Simulation summary

| compound | space group | system | theory | remark | result |
|---|---|---|---|---|---|
| hydrogenated a-SiC containing 42 atom % H (Si$_{40}$C$_{44}$H$_{60}$ supercell) | - | reaction Si-Si + HCl → Si-Cl + H-Si of one molecule with one Si-Si bond, at one 2.49 Å bond picked for a low product, with the attacked Si bonded to 1 H, 2 C and 1 Si, and the leaving Si to 3 C and 1 Si at angles of 98°, 107° and 135° to the bond, with the molecule beside it, before it reacts | r2SCAN+rVV10 | the glass is a bond-switching model | distance between the attacked and leaving Si atoms 2.48 angstrom; Si–Cl distance (attacked atom to the molecule's Cl) 5.32 angstrom; separation between the incoming molecule's Cl and the transferred H 1.32 angstrom; internuclear distance r from the migrating H to the leaving-group Si 5.47 angstrom |
| Sc/W co-substituted Pca2₁ HfO$_{2}$ (Sc on 6.25% of cation sites, W on 3.12% of cation sites) | - | cell and ions relaxed to zero stress, single Hf$_{29}$Sc$_{2}$WO$_{64}$ SQS cell, single-domain state, 1 along the long axis, 3 along P measured from the fluorite phase | HSE06 hybrid DFT | not checked against measurements | stiffness matrix element C44 96 GPa; stiffness matrix element C55 85 GPa; stiffness matrix element C66 129 GPa |
| amorphous Ga2O3 | - | Ga atom (with a share of the trapped electrons; neighbours O at 1.84, 1.90 and 1.96 Å; nearest metal Ga at 2.46 Å; 4.71 Å from the defect) at an O vacancy holding one H (charge -1; as H on metal; the missing O was bonded to 3 Ga; nearest metals Ga at 1.7 Å, Ga at 1.8 Å, Ga at 2.5 Å, Ga at 3.0 Å and Ga at 3.7 Å) | LAK ΔSCF on r2SCAN geometries | not checked against measurements; a learned potential made the glass; metals trap two of the electrons, and in HSE06 such forms are almost never as stable as charge +1; without the cell's charged background, about 0.2 eV higher per unit of positive charge | ΔE$_{B}$(Ga 2p) with respect to the pristine-film Ga average -0.50 eV |
| the aqueous reaction H2O + Ge(SiH3)3(OSiH3) → Ge(OH)(SiH3)2(OSiH3) + SiH4 | - | undissociated molecules at 1 mol/L in pure water, no explicit solvent | PBE0-D3(BJ)/SMD//B3LYP-D4 | checked against only a few measurements | ΔG of reaction (25 °C) -7.5 kJ mol⁻¹ |
| monoclinic HfO2 | P21/c | interstitial N, charge 0, spin 1/2, about C1 symmetry, nucleus: Hf with 7 O at 2.07 to 2.30 Å and 1 N at 2.21 Å, 2.21 Å from the atom with the most spin | HSE06 hybrid DFT | the isotropic part lacks core polarization | ¹⁷⁷Hf isotropic hyperfine parameter a$_{iso}$ -12.0 MHz; ¹⁷⁷Hf anisotropic hyperfine parameter b (A∥ = a + 2b) 0.25 MHz |
| overlayer of I atoms on the mixed Mo/Si termination of tetragonal MoSi$_{2}$(110) | - | cell cross-section 1.25 nm^2 | optB88-vdW//rev-vdW-DF2 | not checked against measurements | mean energy of formation per adsorbate from I2(g) at 5.6 per nm² -1.83 eV; mean energy of formation per adsorbate from I2(g) at 6.4 per nm² -1.60 eV; mean energy of formation per adsorbate from I2(g) at 7.2 per nm² -1.47 eV |
| Ti-substituted BaTiO$_{3}$ perovskite (1 Ti replacing Ba, 1 Ba vacancy, 8-f.u. cell) | - | cell relaxed to zero stress, most favorable configuration found, in space group Pm, pseudocubic coordinate system with a ≤ b ≤ c | PBEsol on r2SCAN+rVV10 geometries | not checked against measurements | average oxygen Born charge along a -2.93 e; bb component of the Born effective charge tensor averaged over O sites -2.94 e; mean Born effective charge Z*$_{cc}$ of O -2.38 e |
| amorphous mixed oxide of indium, gallium and zinc in the atomic proportions 2:2:1 | - | In atom (with a share of the trapped electrons; neighbours O at 2.30, 2.31, 2.53 and 2.61 Å; nearest metal In at 2.99 Å; 3.05 Å from the defect) at interstitial H (charge -1; as a hydroxyl; nearest metals Ga at 2.4 Å, In at 2.4 Å, Zn at 2.5 Å, Zn at 2.7 Å and In at 3.1 Å) | LAK ΔSCF on r2SCAN geometries | not checked against measurements; a learned potential made the glass; metals trap two of the electrons, and in HSE06 such forms are almost never as stable as charge +1; includes a lasting rearrangement of the glass; without the cell's charged background, about 0.2 eV higher per unit of positive charge | ΔE$_{B}$(In 3d) with respect to the pristine-film In average 0.05 eV |